DFT results

(100)-oriented orthorhombic ordered NbAs<sub>0.5</sub>P<sub>0.5</sub> surface (space group Imm2, #44), film thickness 10.1 Å
functional: PW91
near-Fermi-level density of states (DOS, window half-width ≈ 0.2 eV): 0.605 states/eV per atom

rhombohedral boron nitride, atomically thin sheet, 1-layer-thick film
functional: TPSS
electron affinity χ: 0.98 eV
experimental value: BN (cubic, F-43m): electron affinity = -0.3 eV

(110)-oriented tetragonal Mo<sub>5</sub>As<sub>4</sub> surface (space group I4/m, #87), film thickness 20.3 Å
functional: PBEsol
near-Fermi-level density of states (DOS, window half-width ≈ 0.2 eV): 0.524 states/eV per atom

gray antimony (Sb), (0001) facet, film thickness 14.7 Å
functional: r2SCAN
near-Fermi-level density of states (DOS, window half-width ≈ 0.2 eV): 0.099 states/eV per atom